We ran ωB97M-V//r2SCAN+rVV10 on the reaction O-H* + RuCpEt(CO)2 → O-RuEt(CO)2* + CpH (RuCpEt(CO)2 = dicarbonyl(cyclopentadienyl)(ethyl)ruthenium) on amorphous TiO2 film surface with an areal OH density of 4.1/nm² (1.46 nm² cell) (remark: not checked against measurements; one patch of a glass that a learned potential made) and found that its reaction energy (from the separated reactants to the adsorbed products) is -0.09 eV, its reaction energy (from the separated reactants to the separated products) is 1.14 eV, its reaction energy (from the separated reactants to the separated products, with the surface annealed) is 0.77 eV and its desorption energy of the gaseous product is 1.23 eV.
We ran rev-vdW-DF2//r2SCAN+rVV10 on the reaction Hf(NEtMe)4 → Hf(NEtMe)3* + NEtMe* (Hf(NEtMe)4 = tetrakis(ethylmethylamido)hafnium) at a full inhibitor layer of acetylacetone (enol) (bound by Hacac → C5H7O2* + ½ H2; 2.7 per nm²) on bare Cu(111) surface (1.48 nm² cell) (remark: not checked against measurements; a product has no bond to the surface, and might desorb; includes a rearrangement of the surface; the inhibitors move aside, over an unknown barrier) and found that its reaction energy (from the separated reactants to the adsorbed products) is -1.55 eV.
We ran optB88-vdW//r2SCAN+rVV10 on the reaction Ru(C6H6)(chd) → Ru(C6H6)* + chd (Ru(C6H6)(chd) = (benzene)(1,3-cyclohexadiene)ruthenium) at a full inhibitor layer of acetylacetone (enol) (bound by Hacac + NH2* → C5H7O2* + NH3; 3.4 per nm²), less one molecule per cell, on a-Si3N4 surface bearing 4.3 NH2 groups and 4.3 NH groups per nm² (1.16 nm² cell) (remark: not checked against measurements; a spectator ligand has slipped on or left its metal; its edge-sharing tetrahedra may be unusually reactive; one patch of a glass that a learned potential made; the slab has a lower form) and found that its reaction energy (from the separated reactants to the separated products) is 2.64 eV.
When the reaction Ru(cyclo[CH2CHCHCHCHCH])* → Ru* + cyclo[CH2CHCHCHCHCH]* on Ru(10-11) is calculated with RPBE//rev-vdW-DF2 (remark: this method puts whole depositions too far uphill), the reaction energy (each species adsorbed separately) is -0.13 eV.
When the etch step (*O)3Si(OH) + HF(g) + HF(g) → (*O)2SiF(OH) + *OH + HF(g) (HF breaking the Si-O back bond, with a second HF as the proton's relay) on SiO2 (amorphous, free surface OH: 1.4 nm⁻²) (at the Si that starts bonded to O at 1.62, O at 1.64, O at 1.64 and O at 1.66 Å, whose 1.66 Å bond breaks, 1.45 nm² cell) is calculated with HSE06-D3(BJ)//r2SCAN+rVV10 (remark: not checked against measurements; one patch of a glass that a learned potential made; one site of one small amorphous model; other bonds change too; the surface is metastable, as it has a lower form), the reaction energy (from the separated reactants to the separated products) is -2.13 eV, the reaction energy (from the separated reactants to the adsorbed products, before desorption) is -2.68 eV and the desorption energy of the gaseous product is 0.54 eV.
When the reaction NH2* + O* → NH* + OH* on Si-terminated PtSi(011) (axes b < a < c) is calculated with r2SCAN+rVV10//rev-vdW-DF2 (remark: not checked against measurements; the surface itself rearranges), the reaction energy (each species adsorbed separately) is 0.34 eV.
When the reaction Hf-O + HF → Hf-F + H-O of one molecule with one Hf-O bond in a-Hf2Si2O5N2 (mean over 2 typical bonds) is calculated with rev-vdW-DF2 on r2SCAN+rVV10 geometries (remark: the same calculation in r2SCAN+rVV10 missed its lab check on reaction energies; a learned potential made the glass; the search is unsure in glasses with a metal; many such bonds gave no path; at some sites the attacked bond doesn't fully break), the reaction energy (from the free gas and the empty glass, negative if favourable) is 0.06 eV.
We ran rev-vdW-DF2 on decomposition of adsorbed CCHCHC to adsorbed CHCHC and adsorbed atomic carbon on the Ir(211) surface (remark: not checked against measurements) and found that its reaction energy (each species adsorbed separately) is -0.35 eV.
When the reaction In-O + H2O → In-OH + H-O of one molecule with one In-O bond in a-InGaZnO4 (at one 2.1 Å bond picked for a low product, with the attacked In bonded to 5 O, and the leaving O to 2 In and 2 Zn at angles of 101°, 119° and 128° to the bond) is calculated with PBE0-D3(BJ) on r2SCAN+rVV10 geometries (remark: the same calculation in r2SCAN+rVV10 missed its lab check on reaction energies; a learned potential made the glass; other bonds change too; the search is unsure in glasses with a metal; the molecule falls apart with no barrier; the attacked bond doesn't fully break), the reaction energy (from the free gas and the empty glass, negative if favourable) is -0.65 eV.
We ran RPBE//rev-vdW-DF2 on SiI2(CH3)2(ads) → SiI(CH3)2(ads) + I(ads) on the Mo(110) surface (remark: not checked against measurements) and found that its reaction energy (each species adsorbed separately) is -0.16 eV.
When the reaction Si-Si + HF → Si-F + H-Si of one molecule with one Si-Si bond in Si52N56H16 supercell representing Si-rich amorphous SiN:H with 13 at% H (at one 2.34 Å bond picked as typical, with the attacked Si bonded to 3 N and 1 Si, and the leaving Si to 3 N and 1 Si at angles of 94°, 101° and 129° to the bond) is calculated with r2SCAN+rVV10 (remark: this method missed its lab check on reaction energies; the glass is a bond-switching model; other bonds change too), the reaction energy (from the free gas and the empty glass, negative if favourable) is -0.57 eV.
We ran optB88-vdW//rev-vdW-DF2 on the reaction Rh(acac)(CO)2* + O* → Rh(acac)(CO)* + CO2* on Rh(111) (acac: acetylacetonate) (remark: this method puts whole depositions too far uphill) and found that its reaction energy (each species adsorbed separately) is 0.78 eV.
When the MoBr2* + H* -> MoBr* + HBr* step on the Si-terminated Mo3Si(110) slab is calculated with rev-vdW-DF2 (remark: this method puts whole depositions too far uphill), the reaction energy (each species adsorbed separately) is 1.28 eV.
We ran HSE06-D3(BJ)//r2SCAN+rVV10 on the reaction MoO2Cl2 → MoO2Cl* + Cl* at a full inhibitor layer of 3-hexyne (bound by hexyne + H* → C6H11*; 2.5 per nm²) on amorphous HfO2 film surface with an areal OH density of 6.7/nm² (1.19 nm² cell) (remark: not checked against measurements; one patch of a glass that a learned potential made) and found that its reaction energy (from the separated reactants to the adsorbed products) is -0.79 eV.
We ran rev-vdW-DF2 on the AlI3* + RhCl3* → AlClI3* + RhCl2* step on the (110) surface of RhAl with mixed Al/Rh termination (remark: this method puts whole depositions too far uphill) and found that its reaction energy (each species adsorbed separately) is -0.53 eV.
We ran r2SCAN+rVV10 on the reaction Si-Si + HF → Si-F + H-Si of one molecule with one Si-Si bond in amorphous H12Si108 (a-Si:H, 10 at.% H) (at one 2.43 Å bond picked for a low product, with the attacked Si bonded to 4 Si, and the leaving Si to 4 Si at angles of 62°, 91° and 119° to the bond) (remark: this method missed its lab check on reaction energies; a learned potential made the glass; some cells of the glass have a lower form) and found that its reaction energy (from the free gas and the empty glass, negative if favourable) is -2.29 eV.